{"formula": "tetragonal ZnIn2GeN4", "sg": "#121", "xc": "a search for surface states (r²SCAN)", "remark": "may differ on a face or cut of like energy", "theoretical reach of empty surface states into the gap [eV]": 0.00, "theoretical reach of filled surface states into the gap [eV]": 0.12, "theoretical part of the gap that surface states fill [eV]": 0.12}
{"formula": "Tl2HgSnSe4", "sg": "I-42m", "xc": "a search for surface states (r²SCAN+rVV10)", "remark": "may differ on a face or cut of like energy; a narrow gap among heavy atoms, without spin-orbit coupling", "theoretical reach of empty surface states into the gap [eV]": 0.00, "theoretical reach of filled surface states into the gap [eV]": 0.00, "theoretical part of the gap that surface states fill [eV]": 0.00}
{"formula": "rhombohedral ZnAlAsSe", "sg": "#160", "xc": "a search for surface states (r²SCAN)", "theoretical reach of empty surface states into the gap [eV]": 0.00, "theoretical reach of filled surface states into the gap [eV]": 0.00, "theoretical part of the gap that surface states fill [eV]": 0.00}
{"formula": "monoclinic YCuTe2", "sg": "#10", "xc": "a search for surface states (r²SCAN+rVV10)", "remark": "a narrow gap among heavy atoms, without spin-orbit coupling", "theoretical reach of empty surface states into the gap [eV]": 0.07, "theoretical reach of filled surface states into the gap [eV]": 0.03, "theoretical part of the gap that surface states fill [eV]": 0.10}
{"formula": "Ge-I", "xc": "a search for surface states (r²SCAN)", "remark": "may differ on a face or cut of like energy", "theoretical reach of empty surface states into the gap [eV]": 0.27, "theoretical reach of filled surface states into the gap [eV]": 0.00, "theoretical part of the gap that surface states fill [eV]": 0.27}
{"formula": "cubic RhSbS", "sg": "#198", "xc": "a search for surface states (r²SCAN)", "theoretical reach of empty surface states into the gap [eV]": 0.31, "theoretical reach of filled surface states into the gap [eV]": 0.33, "theoretical part of the gap that surface states fill [eV]": 0.64}
{"formula": "defect chalcopyrite CdGa2Se4", "sg": "I-4", "xc": "a search for surface states (r²SCAN+rVV10)", "remark": "may differ on a face or cut of like energy", "theoretical reach of empty surface states into the gap [eV]": 0.00, "theoretical reach of filled surface states into the gap [eV]": 0.66, "theoretical part of the gap that surface states fill [eV]": 0.66}
{"formula": "tetragonal Zn3BeS4", "sg": "#121", "xc": "a search for surface states (r²SCAN)", "remark": "may differ on a face or cut of like energy", "theoretical reach of empty surface states into the gap [eV]": 0.01, "theoretical reach of filled surface states into the gap [eV]": 0.04, "theoretical part of the gap that surface states fill [eV]": 0.05}
{"formula": "Ca5Si2N6", "sg": "C2/m", "xc": "a search for surface states (r²SCAN)", "theoretical reach of empty surface states into the gap [eV]": 1.25, "theoretical reach of filled surface states into the gap [eV]": 0.03, "theoretical part of the gap that surface states fill [eV]": 1.27}
{"formula": "monoclinic In2GeS4", "sg": "#12", "xc": "a search for surface states (r²SCAN)", "theoretical reach of empty surface states into the gap [eV]": 0.00, "theoretical reach of filled surface states into the gap [eV]": 0.00, "theoretical part of the gap that surface states fill [eV]": 0.00}
{"formula": "Pb2MgTeO6", "sg": "Fm-3m", "xc": "a search for surface states (r²SCAN)", "remark": "may differ on a face or cut of like energy; the crystal distorts in a learned potential", "theoretical reach of empty surface states into the gap [eV]": 0.06, "theoretical reach of filled surface states into the gap [eV]": 0.00, "theoretical part of the gap that surface states fill [eV]": 0.06}
{"formula": "tetragonal BaCu2O2", "sg": "#141", "xc": "a search for surface states (r²SCAN)", "theoretical reach of empty surface states into the gap [eV]": 0.23, "theoretical reach of filled surface states into the gap [eV]": 0.03, "theoretical part of the gap that surface states fill [eV]": 0.26}